YAl₃N₄ (space group No. 8), Sr substitutional on Y (Sr_Y), atomically ordered alloy by HSE06 (remark: a further charge may be stable; not checked against measurements) => highest stable charge q 3 e, minimum stable charge state -1 e
Cr in the Σ5 (001) twist grain boundary of FCC Rh, areal solute density 1/0.72 nm⁻² by r²SCAN (remark: this method missed its lab check) => E_seg at the most favorable segregation site, relative to a substitutional site in bulk Rh (negative if bound) -0.08 eV
gas-phase dissociation Co(MeCp)(C4H6)⁺ → Co(MeCp) + 1,3-C4H6⁺, ligand: butadiene by ωB97M-V//ωB97X-D3(BJ) (remark: not checked against measurements; the double hybrid and the other functionals disagree) => dissociation energy (T = 0 K) 4.74 eV
amorphous indium-zinc oxide (2:1 In:Zn), In atom (bonded to 6 O at 2.13 to 2.32 Å), defect-free quenched configuration #6 by HSE06 on r2SCAN geometries (remark: such values missed their lab check, which had only other elements; a learned potential made the glass) => ¹¹⁵In quadrupolar coupling constant C_Q -182 MHz
4H-SiC(000-1), with one H on each top C atom, after adsorbing 2.0 HF per nm², 0.98 nm² cell by r2SCAN+rVV10 (remark: a rebuilt layer, which a real surface needn't reach; on the hexagonally stacked one of this polytype's two terraces) => q_C from Bader analysis before modification, averaged over surface C that will bond to 1 added H -2.89 e, final-state mean Bader charge of surface carbon bonded to 1 added H -2.16 e, avg. C-Si back bond length, surface before modification, intact bonds, surface C with 1 added H 1.884 Å, average length of the unbroken C–Si back bonds after surface modification, for surface C atoms with 1 added H attached 1.866 Å
clean Ir(111) surface, band of the Si-Cl stretch of Cl bonded to Ir and Si (mixed with the bend of IrH bonded to 9 Ir and Si; symmetric Ir-Si stretch of SiH bonded to Cl and two Ir; the lower in wavenumber of 2 such; one mode per cell) at the reacting site before the step SiH2Cl* → SiH2* + Cl* (earlier: SiH2Cl2 dissociates at its bond to Cl), cell area 1.0 nm² by rev-vdW-DF2 (remark: one H had left the Si atom beforehand, which the equation doesn't show) => mean length of the bonds involved in the stretch 2.148 Å
α-cristobalite SiO₂ (101) with silanol number α_OH = 4.9 nm⁻² (single silanols), C atom (in C6H15O6Si; bonded to 3 H and C; one of 3 alike) of the adsorbed product of the step O-Si(OEt)3* + O3 → O-Si(OEt)2(OCHMe-OOOH)* (earlier: Si(OEt)4 binds at O-H and loses OEt as EtOH), adsorption density 0.61 nm⁻² by HSE06 ΔSCF on r2SCAN+rVV10 geometries (remark: its lab check passed, but had no case like this; the product may have lower forms) => C 1s BE (vs. E_vac of the adsorbate-free surface, one-point calibration to experiment) 290.76 eV
MgO, N substitutional on O (N_O), charge +4, Cs symmetry, local vibrational mode: the 2nd highest of 4, an asymmetric O-N-O stretch by HSE06 at r2SCAN's lattice (remark: its lab check passed, but had no case like this) => harm. freq. 976 1/cm